{"formula": "clean tantalum (110) surface", "case": "ordered monolayer of the carboxylic acid C13H10O2 (R-COOH → RCOO* + ½ H2, R = biphenyl-4-yl), coverage 3.72 molecules nm⁻², 2 per surface cell", "xc": "rev-vdW-DF2", "remark": "this kind of calculation missed its lab check; a carboxylate has bent over, and binds through its carbon too", "coating thickness t (highest atom of the surface before coating to highest atom of the monolayer, H ignored) [Å]": 9.5}
{"formula": "bare (101)-oriented anatase TiO2 substrate", "case": "ordered monolayer of C6H6O (R-OH → RO* + H*, R = phenyl, H* on a surface anion), coverage 3.45 molecules nm⁻², 2 per surface cell", "xc": "rev-vdW-DF2", "remark": "this kind of calculation missed its lab check", "coating thickness t (highest atom of the surface before coating to highest atom of the monolayer, H ignored) [Å]": 4.4}
{"formula": "clean silver (111) surface", "case": "ordered monolayer of the thiol C6HF5S (R-SH → RS* + ½ H2, R = pentafluorophenyl), coverage 3.47 molecules nm⁻², 2 per surface cell", "xc": "rev-vdW-DF2", "remark": "this kind of calculation missed its lab check; without the metal adatoms that real thiolates bind", "coating thickness t (highest atom of the surface before coating to highest atom of the monolayer, H ignored) [Å]": 6.6}
{"formula": "clean copper (110) surface", "case": "ordered monolayer of the carboxylic acid C11H5F17O2 (R-COOH → RCOO* + ½ H2, R = 1H,1H,2H,2H-perfluorodecyl), coverage 3.72 molecules nm⁻², 2 per surface cell", "xc": "rev-vdW-DF2", "remark": "this kind of calculation missed its lab check", "coating thickness t (highest atom of the surface before coating to highest atom of the monolayer, H ignored) [Å]": 15.3}
{"formula": "bare α-Al2O3(1-102)", "case": "ordered monolayer of the thiol C6H6S (R-SH → RS* + H*, R = phenyl, H* on a surface anion), 2.74 molecules per nm², 2 per cell", "xc": "rev-vdW-DF2", "remark": "this kind of calculation missed its lab check", "coating thickness t (highest atom of the surface before coating to highest atom of the monolayer, H ignored) [Å]": 3.8}
{"formula": "clean iridium (111) surface", "case": "ordered monolayer of the thiol C12H23F3S (R-SH → RS* + ½ H2, R = 12,12,12-trifluorododecyl), coverage 3.93 molecules nm⁻², 1 per surface cell", "xc": "rev-vdW-DF2", "remark": "this kind of calculation missed its lab check", "coating thickness t (highest atom of the surface before coating to highest atom of the monolayer, H ignored) [Å]": 13.8}